{"formula": "BaGePt(111)", "sg": "P213", "case": "top layer Pt, then 3 Ge and, on the other side, top layer Ba, then Ge", "xc": "r2SCAN", "average surface formation energy [J m⁻²]": 0.98, "average isotropic surface stress (positive = tensile) [N/m]": 0.1}
{"formula": "ordered In0.2Al0.8Sb", "sg": "Imm2", "case": "O replacing Sb (OSb), 2b (0 0.5 0.22), allowed μi giving the lowest defect E_form", "xc": "r2SCAN+rVV10 with HSE06 band edges", "formation energy at the VBM for charge state +1 [eV]": 2.66, "formation energy at the VBM for charge state -1 [eV]": 3.09, "formation energy at the VBM for charge state -3 [eV]": 6.40}
{"formula": "Fe6Ge6Zr(10-11)", "sg": "P6/mmm", "case": "top layer 2 Ge, then 3 Fe", "xc": "r2SCAN", "mean of the two principal surface stresses (tension positive) [N/m]": 2.1}
{"formula": "B4Rh8Zn5(110)", "sg": "Cmmm", "case": "top layer Zn, then Rh", "xc": "r2SCAN", "work function Φ [eV]": 4.38}
{"formula": "Cu4P10Sn", "sg": "R3m", "case": "small electron polaron", "xc": "r2SCAN", "remark": "no self-trapped carrier was found", "EST [eV]": 0.00}
{"formula": "yttrium(III) fluoride (YF3)", "sg": "P63/m", "case": "Ca replacing Y (CaY), optimal growth conditions for forming the defect", "xc": "r2SCAN with HSE06 band edges", "remark": "further charges may be stable", "formation energy at the VBM for charge state 0 [eV]": 1.04, "formation energy at the VBM for charge state -1 [eV]": 3.57}
{"formula": "orthorhombic dinickel germanide(001)", "case": "top layer Ni, then Ge", "xc": "r2SCAN", "mean of the two principal surface stresses (tension positive) [N/m]": 4.7}
{"formula": "RhRuS4(001)", "sg": "P21/c", "case": "top layer 2 S, then RhRu", "xc": "r2SCAN", "mean of the two principal surface stresses (tension positive) [N/m]": 1.9}
{"formula": "GaMnSn(101)", "sg": "I4/mmm", "case": "top layer half a plane of Ga, then half a plane of Mn, half a plane of Ga and Sn", "xc": "r2SCAN", "mean of the two principal surface stresses (tension positive) [N/m]": 0.6}
{"formula": "hexagonal trirubidium antimonide", "case": "H at an interstitial site (H_i), optimal growth conditions for forming the defect", "xc": "r2SCAN+rVV10 with HSE06 band edges", "remark": "further charges may be stable", "energy of defect formation with the Fermi level at the gap centre [eV]": 0.77}
{"formula": "LaCuOSe", "sg": "P4/nmm", "case": "F on Se's site", "xc": "r2SCAN with HSE06 band edges", "(-/+) defect level above the top of the valence band [eV]": 1.06, "(-/+) defect level below the bottom of the conduction band [eV]": 1.65}
{"formula": "BeCdP4Si2(001)", "sg": "I-4", "case": "top layer half a plane of P, then BeSi, from the bulk band edges", "xc": "HSE06", "CBM depth below vacuum [eV]": 4.33}
{"formula": "ZnBrF", "sg": "P21/c", "xc": "HSE06", "theoretical bandgap in the monolayer limit [eV]": 5.55}
{"formula": "BaCuLaTe3(101)", "sg": "Pnma", "case": "top layer Cu, then Te and Te", "xc": "r2SCAN+rVV10", "surface energy σ [J m⁻²]": 0.52}
{"formula": "BaIn4(112)", "sg": "I4/mmm", "case": "top layer In, then BaIn2", "xc": "r2SCAN", "work function Φ [eV]": 3.63}
{"formula": "Hf3N2O3", "sg": "Cm", "case": "missing O atom (VO), crystallographic site 2a located at 0.91, 0, 0.82", "xc": "r2SCAN with HSE06 band edges", "number of unpaired electrons (q = +2)": 0.00, "number of unpaired electrons (q = +1)": 1, "number of unpaired electrons (q = 0)": 0.00, "number of unpaired electrons (q = -1)": 1, "number of unpaired electrons (q = -2)": 0.00}
{"formula": "anorthite (CaAl2Si2O8)", "sg": "P-1", "case": "Al on Ca's site, site 2i at 0.19 0.08 0.08", "xc": "r2SCAN with HSE06 band edges", "ZPL energy for hole capture by the 0 charge state [eV]": 5.10, "Franck–Condon relaxation energy on hole trapping by the 0 charge state [eV]": 2.03, "mean phonon energy ħω for hole capture at q = 0 [meV]": 60, "classical hole capture barrier (q = 0) [eV]": 1.17, "PL peak position for radiative hole capture by the 0 charge state [eV]": 3.07, "FWHM at 300 K of the luminescence from hole capture by a centre of charge 0 [eV]": 0.90}
{"formula": "BrGaI2Sn", "sg": "Cmcm", "xc": "r2SCAN+rVV10", "closest Sn–Br contact distance [Å]": 2.97, "closest Ga–Br contact distance [Å]": 3.07, "closest Sn–I contact distance [Å]": 3.15}
{"formula": "cubic Laves phase Cr2Hf(100)", "case": "top layer 2 Cr, then Hf", "xc": "r2SCAN", "work function Φ [eV]": 4.12}
{"formula": "diamond cubic Si", "sg": "Fd-3m", "case": "Sb on Si's site next to a vacancy of Si", "xc": "HSE06", "remark": "another spin is within 0.1 eV", "net magnetic moment of the defect with charge +1 [μB]": 0, "net magnetic moment of the defect with charge 0 [μB]": 1, "net magnetic moment of the defect with charge -1 [μB]": 0}
{"formula": "Ba2O6SeSr", "sg": "Fm-3m", "case": "vanadium replacing Sr", "xc": "HSE06", "remark": "further charges may be stable", "(+/3+) defect level above the top of the valence band [eV]": 2.88, "(+/3+) defect level below the bottom of the conduction band [eV]": 1.68, "(-/+) defect level above the top of the valence band [eV]": 3.10, "(-/+) defect level below the bottom of the conduction band [eV]": 1.46, "(3-/-) defect level above the top of the valence band [eV]": 3.12, "(3-/-) defect level below the bottom of the conduction band [eV]": 1.45}
{"formula": "CeRuB2", "sg": "Pnma", "case": "(100) surface, ending in Ru over 2 B", "xc": "r2SCAN", "outward shift δz of outer Ru atoms with respect to mid-slab [Å]": -0.31}
{"formula": "Al20GdV2(111)", "sg": "Fd-3m", "case": "top layer Gd, then 3 Al and, on the other side, top layer 3 Al, then 3 Al and 6 Al", "xc": "r2SCAN", "average surface formation energy [J m⁻²]": 1.09, "average isotropic surface stress (positive = tensile) [N/m]": 2.3}
{"formula": "Zr6ON2", "sg": "Pnnm", "case": "(001) surface, ending in half a plane of Zr2O over Zr2N", "xc": "r2SCAN", "surface energy σ [J m⁻²]": 2.04}